Within rev-vdW-DF2, an ordered monolayer of the phosphonic acid C6H7O3P (R-PO(OH)2 → RPO3H* + ½ H2, R = phenyl) on unfunctionalized TiC(100) (coverage 3.57 molecules nm⁻², 1 per surface cell) (remark: this kind of calculation missed its lab check; such changes were mostly too negative) is found to have a work function shift relative to the uncoated surface of -0.47 eV. Within r2SCAN meta-GGA, platinum diffusing interstitially in hafnon (HfSiO4) (path: the lowest for long-range travel along one line, charge 0) (remark: not checked against measurements) is found to have a minimum eigenvalue of ΔPij = Pij(saddle) − ⟨Pij(ground state)⟩, averaged over orientations, P being the elastic dipole tensor (positive for expansion) of -0.4 eV, an intermediate principal component of the activation elastic dipole, saddle point minus orientation-averaged ground state (positive if it expands the crystal) of 1.3 eV and a largest eigenvalue of ΔPij = Pij(saddle) − ⟨Pij(ground state)⟩ averaged over orientations (positive for lattice expansion) of 6.5 eV. diffusion of the pair of substitutional B and a vacancy on Si sites along the (112)[1-10] symmetric tilt grain boundary in C11b MoSi2 was studied in RPBE (remark: not checked against measurements), where its activation energy for migration along [1-10] equals 2.03 eV, its activation energy for migration along [11-1] equals 2.26 eV, its lowest activation energy for migration along the boundary minus that in the bulk equals 1.48 eV and its migration barrier in the easiest direction minus the bulk's, plus the segregation energy equals -1.43 eV. Within ωB97X-D3(BJ), the protolytic elimination of HCl from Ta(CH3)3Cl2 + PH3 to form Ta(CH3)3(PH2)Cl in the gas phase is found to have a new Ta–P bond length in the first product of 2.52 Å, a Mayer's bond order for the new tantalum-phosphorus bond in the first-listed product of 1.06, a Ta Hirshfeld charge (first product) of 0.65 e, a new H–Cl bond length in the second product of 1.28 Å and a Mayer bond order of the second product's new hydrogen–chlorine bond of 0.99. Bi on Ta's site in Ta3N5 in Cmcm (on the 4c site with 6 N neighbours at a mean 2.08 Å, with the pure elements as reservoirs) was studied in HSE06 hybrid DFT (remark: a hybrid suits this metal reservoir poorly; not checked against measurements), where its defect formation energy at mid-gap equals 7.65 eV, its ground-state defect charge for EF − EV = Eg/2 equals 0.00 e, its formation energy at the VBM for charge state +4 equals 5.24 eV, its formation energy at the VBM for charge state 0 equals 7.65 eV and its formation energy at the VBM for charge state -2 equals 10.41 eV. Within HSE06 hybrid DFT, iron substituting for hafnium (FeHf) in ZrHfO4 in Pc, monoclinic (spin-polarized, total moment 4 μB at charge state +2 and 5 μB at charge state +1, not the lowest-energy structure but a metastable one at charge state +1) (remark: the same atoms are lower as another defect; a lower electronic state was found; the host also self-traps holes; such barriers missed their lab check, and real ones can be far lower) is found to have a classical h⁺ capture barrier (CCD curve crossing, q_initial = +1) of 0.05 eV and a Marcus barrier for valence-band hole capture by the +1 charge state of 0.06 eV. Mn on Si's site in zinc-blende SiGe in F-43m (an ordered alloy, charge -1, spin 2, about Cs symmetry, nucleus: Si with 4 Ge at 2.36 to 2.41 Å, 3.99 Å from the atom with the most spin, mean of 2 alike) was studied in r²SCAN on HSE06 geometries (remark: may be spin-contaminated), where its net spin within the atom's Voronoi cell equals 0.018 electrons. Within HSEsol, tin substituting for hafnium adjacent to yttrium substituting for hafnium (SnHf–YHf) in m-HfO2 (lowest formation energy configuration for each q) (remark: not checked against measurements) is found to have a relaxation volume in charge state 0 of 8.6 Å3. F-doped amorphous In-Ga-O (one F_O, In:Ga = 1:1) (threefold O site in the pristine host, with Ga at 1.83 Å and In at 2.11 and 2.16 Å) was studied in DD-PBE0 (remark: a learned potential made the glass; not checked against measurements; one site in one model), where its Fermi level, counted upwards from the conduction band minimum, at which the ion takes two electrons and parts into a neutral O vacancy and a distant ion (charge +1) equals 0.26 eV. Within r²SCAN ΔSCF on r²SCAN+rVV10 geometries, a surface In atom (bonded to 4 O, and to F of the adsorbate; 1.0 Å below the adsorbate-free surface's top heavy atom) beside reacted F2 (split into 2 × F (on In)) on clean bixbyite In2O3(111) surface (surface concentration Γ = 0.56 nm⁻²) (remark: its lab check passed, but had no case like this; its calibration, in a metal, may not carry over; other products may be lower) is found to have an In 3d5/2 core ionization energy (relative to the vacuum level of the surface with no adsorbate, calibrated using one experimental peak) of 450.23 eV. Within r2SCAN meta-GGA, silicon substituting for gallium adjacent to a missing gallium atom (SiGa–VGa) in wurtzite GaN (charge 0, C1 symmetry, local vibrational mode: the 3rd highest of 7, mainly a stretch of N-Si) (remark: the ground state's spin is unsure; may lie within the host's longitudinal optical band) is found to have a ²⁸Si→³⁰Si isotope shift of the harmonic frequency for the defect's Si atom of -3.4 1/cm. Within PBEsol on HSE06 geometries, rhodium substituting for silicon (RhSi) in 4H-SiC in P6_3mc, hexagonal (4H polytype, charge 0, spin 1/2, on the hexagonal site of Si, about Cs symmetry, nucleus: C with 3 Si at 1.86 to 1.89 Å and 1 Rh at 1.98 Å, 1.98 Å from the atom with the most spin) is found to have an isotropic ¹³C hyperfine coupling constant of 0.56 MHz, an axial component b of the carbon-13 hyperfine tensor (A∥ = a + 2b) of 5.57 MHz and a net spin within the atom's Voronoi cell of 0.061 electrons. A Cl atom (bonded to Mo, and to La of the surface; accepting 2 H bonds from O) of intact adsorbed MoO2Cl2 on hydroxylated hexagonal La2O3(0001) with a surface OH concentration of 10.0 × 10¹⁴ cm⁻² (surface concentration Γ = 0.83 nm⁻²) was studied in r²SCAN ΔSCF on r²SCAN+rVV10 geometries (remark: not checked against measurements; one of several forms of this termination; the surface is metastable, as it has a lower form; partly dissociated, with a bond stretched by over 18%; a bond of the surface opens), where its initial-state component of the Cl 2p3/2 binding energy shift with respect to Cl bound to Mo in gaseous MoO2Cl2 equals -3.54 eV. Within RPBE//r²SCAN+rVV10, the ligand transfer F* + B(NMe2)3 → NMe2* + BF(NMe2)2, which hands NMe2 to a top Zn atom (originally bonded to 4 F and 1 O) on fluorinated w-ZnO(10-10) (11.9 F/nm²) (A = 1.34 nm² per surface cell) (remark: not checked against measurements; its electronic state is in doubt; the surface is metastable, as it has a lower form) is found to have an adsorption energy E_ads prior to reaction, with negative values for exothermic adsorption of 0.25 eV. gaseous W(O)H (name: hydridooxotungsten) was studied in binary-encounter-Bethe (BEB) theory on G0W0 levels//ωB97X-D3(BJ) (remark: not checked against measurements), where its total electron impact ionisation cross-section at 10 eV equals 0.266 Å², its total electron impact ionisation cross-section at 12 eV equals 0.784 Å², its total electron impact ionisation cross-section at 15 eV equals 1.96 Å², its total electron impact ionisation cross-section at 20 eV equals 3.79 Å², its total electron impact ionisation cross-section at 30 eV equals 5.93 Å² and its total electron impact ionisation cross-section at 50 eV equals 7.44 Å². CH3CH2OH(ad) → CH2CH2OH(ad) + H(ad) on Mo(110) with toluene precoverage 1.1 nm⁻² (lateral cell area: 1.75 nm²) was studied in RPBE//rev-vdW-DF2 (remark: the clean surface's cell may differ in width), where its transition-state energy relative to that on the clean surface, both referenced to the gas phase equals 0.12 eV. Nitrogen substituting for oxygen adjacent to a missing indium atom (NO–VIn) in ZnGaInO4 in P2/m, monoclinic (Ga and Zn ordered in rows, charge +1, spin 1/2, on the In site with 6 O at a mean 2.19 Å and the O site with 1 Ga and 3 In at a mean 2.15 Å, about C1 symmetry, nucleus: O with 1 N at 1.37 Å and 2 In at 2.21 to 2.26 Å, 1.37 Å from the atom with the most spin) was studied in DD-PBE0 on HSE06 geometries, where its isotropic hyperfine interaction with the oxygen-17 nucleus equals -19.5 MHz, its electron–nuclear dipolar coupling constant T for ¹⁷O (A∥ = A_iso + 2T) equals -25.3 MHz, its ¹⁷O nuclear quadrupole coupling e²Qq/h equals -10.8 MHz and its net spin within the atom's Voronoi cell equals 0.134 electrons. Within harmonic transition-state theory on optB88-vdW//rev-vdW-DF2, the reaction AlH2(dmap)* → AlH2* + dmap* on Al/Cu-terminated θ-CuAl2(101) (dmap: 1-dimethylamino-2-propoxide) (remark: the same calculation in rev-vdW-DF2 missed its lab check on barriers; a bond is so stretched that an adsorbate may be little more than its pieces; the barrier may be far too high, as the path may not begin at the reactant's lowest pose; DFT didn't follow the whole path) is found to have a log10(kf/s⁻¹) at 200 °C of 3.4, a log10(kf/s⁻¹) at 300 °C of 5.1 and a log10(kf/s⁻¹) at 400 °C of 6.3. Within HSE06 hybrid DFT, C on O's site with added H near the interface of amorphous Al2O3 on β-Ga2O3(-201) (3.4 Å into the β-Ga2O3 from interface 1) (remark: one site in one model; a metastable level; the passivant doesn't stay bonded at the defect; includes a wider rearrangement of the stack; an unsure charge correction; this method missed its lab check) is found to have a (+5/+4) defect level above EV of β-Ga2O3 of 3.21 eV and a (+4/+3) defect level above EV of β-Ga2O3 of 1.51 eV. The band of the Zn-O stretch of O bonded to Hf and Zn (mixed with the bend of OH bonded to Hf and Si; the lower in wavenumber of 2 such; one mode per cell) at the reacting site after the step Hf-O-H* + ZnEt2 → Hf-O-ZnEt* + C2H6 (earlier: HfCl4 binds at O-H and loses Cl as HCl, then H2O replaces the grafted group's Cl with OH, releasing HCl (three times)) on α-cristobalite SiO2(101) with 4.9 single silanols per nm² (1.6 nm² cell) was studied in r²SCAN+rVV10 (remark: such values missed their lab check in r2SCAN+rVV10; the product may have lower forms; less sure, as it couples to atoms that were held), where its harmonic vibrational wavenumber ν̃ equals 493 1/cm. the reaction CH3CH2OH* → CH3CHOH* + H* on Ru(0001) precovered with 4.9 C2H5 per nm² (1.02 nm² cell) was studied in rev-vdW-DF2 (remark: the layer has a lower arrangement that the search missed; the barrier may be too high, as the path starts above the reactants' lowest state; the search may have missed a lower arrangement of the layer), where its dTS(C-H), breaking bond equals 1.56 Å, its rigid-slab imaginary frequency at the first-order saddle point, given as a positive number equals 928 1/cm, its net charge on the adsorbate at the saddle point (Bader partitioning) equals -0.14 e and its zero-point energy correction to the forward activation energy equals -0.16 eV. Within r2SCAN meta-GGA, an O atom (bonded to 2 In and 2 Zn; 3.95 Å from the defect) at interstitial H (charge -1; as H on metal; nearest metals In at 1.8 Å, In at 1.9 Å, In at 2.8 Å, Ga at 3.1 Å and In at 3.5 Å) in amorphous In-Ga-Zn oxide (In:Ga:Zn = 5:1:6) (remark: not checked against measurements; a learned potential made the glass; usually not the lowest form at this charge; includes a lasting rearrangement of the glass; without the cell's charged background, about 0.2 eV higher per unit of positive charge; with the core hole its sign may differ) is found to have an initial-state O 1s core-level shift (CLS) from the mean O binding energy in the defect-free film of 0.04 eV and an initial-state O 1s core-level binding energy shift relative to the same atom in the defect-free structure of 0.04 eV. Within LAK on r²SCAN geometries, an O atom (bonded to 4 In; 3.57 Å from the defect) at an O vacancy with one H 2.2 Å away (charge -1; as H on metal; the missing O was bonded to 4 In; the metals nearest to the vacant site are In at 1.8 Å, In at 2.0 Å, In at 2.4 Å, In at 2.6 Å and In at 3.7 Å) in a-InGaZnO (In:Ga:Zn = 3:1:1) (remark: such values missed their lab check; a learned potential made the glass; it may ionize in a larger cell; metals trap two of the electrons, and in HSE06 such forms are almost never as stable as charge +1) is found to have a ¹⁷O quadrupole coupling constant (C_Q) of -1.83 MHz. An O atom (bonded to 4 Zn; 3.28 Å from the defect) at an O vacancy holding one H (charge -1; as H on metal; the missing O was bonded to 2 In and 2 Zn; nearest metals In at 2.2 Å, In at 2.3 Å, Zn at 2.4 Å, Ga at 2.9 Å and Zn at 3.0 Å) in a-InGaZnO (In:Ga:Zn = 2:1:3) was studied in HSE06 on r²SCAN geometries (remark: such values missed their lab check; a learned potential made the glass; it may ionize in a larger cell; metals trap two of the electrons, and in HSE06 such forms are almost never as stable as charge +1), where its ¹⁷O quadrupole coupling constant (C_Q) equals -2.65 MHz.